We ran r2SCAN+rVV10 on ZnSnAs2 (P-4m2) and found that its K0 is 66 GPa.

When monoclinic F8 Na1 O4 Rb4 V1 W1 (P21/m) is calculated with r2SCAN+rVV10, the K0 is 40 GPa.

We ran r2SCAN meta-GGA on orthorhombic Al1 Ga2 P3 (Cmc21) and found that its K0 is 88 GPa.

When monoclinic Cu1 P15 (P21/c) is calculated with r2SCAN meta-GGA, the K0 is 24 GPa.

We ran r2SCAN meta-GGA on orthorhombic As3 Sc4 Te1 (Cmmm) and found that its K0 is 86 GPa.

We ran r2SCAN meta-GGA on trigonal H5 O1 Ti3 (P-3m1) and found that its K0 is 88 GPa.

When tetragonal CeCmO4 (P4/mmm) is calculated with r2SCAN meta-GGA, the K0 is 183 GPa.

We ran r2SCAN meta-GGA on triclinic Cs3 Cu1 O24 U4 V4 (P1) and found that its K0 is 41 GPa.

We ran r2SCAN meta-GGA on hexagonal Ba1 Ge1 Mg1 O4 (P63) and found that its K0 is 69 GPa.

When orthorhombic Nb1 Pd1 (Pnma) is calculated with DFT-LDA, the K0 is 216 GPa.

When monoclinic B2 Mo1 Ta1 (C2/m) is calculated with DFT (PBEsol), the K0 is 314 GPa.

When CaMgSiS4 (Pnma) is calculated with r2SCAN meta-GGA, the K0 is 51 GPa.

When hexagonal La1 Pd1 Sb1 (P63mc) is calculated with r2SCAN meta-GGA, the K0 is 83 GPa.

When tetragonal Au1 K1 Li1 (P4/nmm) is calculated with r2SCAN meta-GGA, the K0 is 16 GPa.

We ran DFT (PBEsol) on tetragonal Hf1 Mg5 Na2 Ru4 Ta4 (P4mm) and found that its K0 is 63 GPa.

We ran r2SCAN meta-GGA on tetragonal Al1 Ba1 Mg1 (P4/nmm) and found that its K0 is 26 GPa.

When V2O5 (Imm2) is calculated with r2SCAN+U, the K0 is 57 GPa. Experiment gives V2O5 (Pmmn) a bulk modulus of 50 GPa.

When cubic C1 Mg3 Te1 (Pm-3m) is calculated with r2SCAN+rVV10, the K0 is 74 GPa.

We ran r2SCAN meta-GGA on cubic Ag6 Ba12 Na1 (Im-3) and found that its K0 is 12 GPa.

We ran r2SCAN meta-GGA on rhombohedral Lu4 O9 Sr3 (R32) and found that its K0 is 126 GPa.

When monoclinic Mn1 O7 P2 (P21) is calculated with r2SCAN+U, the K0 is 83 GPa.

We ran r2SCAN+rVV10 on cubic Te3 Y2 (Ia-3) and found that its K0 is 43 GPa.

We ran r2SCAN+rVV10 on orthorhombic Ba2 H4 Pd1 (Pnma) and found that its K0 is 35 GPa.

We ran r2SCAN meta-GGA on hexagonal In1 K1 O2 (P63/mmc) and found that its K0 is 100 GPa.